Computed values

compound, symmetry, measured, method, result
PtCoGeSi, Pmn21, -, PBEsol, density ρ 10.65 g/cm^3; average nearest-neighbor distance 2.343 Å; lattice parameter along the a axis 3.486 Å; length of lattice vector b 5.313 Å; unit cell dimension c 5.972 Å; mean bond length between the Co site and its 10 nearest neighbours 2.593 Å
4H-Si, P63/mmc, "Si (phase not stated): smallest direct gap 3.4 eV (4.2 K, at Γ point)", B3LYP, theoretical minimum vertical band gap 2.492 eV
Mn₃ZnCr₈O₁₆ (manganese zinc chromium oxide), "C222, #21", -, r²SCAN, highest spin magnetic moment among all atomic sites 4.450 μ_B
Cr3Mn3Ge2, P-6m2, -, PBE, density ρ 7.962 g/cm^3; average nearest-neighbor distance 2.501 Å; lattice parameter along the a axis 5.160 Å; unit cell dimension c 4.216 Å; mean bond length between the Mn site and its 12 nearest neighbours 2.574 Å